Calculated properties

Formula; Symmetry; System; Functional; Calculated band gap [eV]
Ag3RhCl6; R3; start: r²SCAN; GW (G0W0@r²SCAN); 3.06
SrAlGeH; R-3m; -; r²SCAN+rVV10; 0.33
PdV2Se6; C2/m; -; r²SCAN+rVV10; 0.00
WSeBr; P-1; -; DFT-HSE06; 0.90
InOI; Pmmn; -; HSE06+D3; 2.21
RbIF; I4/mmm; -; r²SCAN+rVV10; 1.60
PbFCl-type zirconium oxysulfide; -; -; DD-r²SCANH with spin-orbit coupling; 1.72
ScVSi; P4/nmm; -; DFT-r2SCAN; 0.00
vacancy-ordered double perovskite Rb2PdCl6; Fm-3m; -; DFT-HSE06; 2.57
Ti5(CN2)N4; R-3m; -; DFT-r2SCAN; 0.00
TiPt; Cmcm; -; DFT-PBE; 0.00
HgTh(AsO4)2; I-4m2; -; DFT-HSE06; 3.82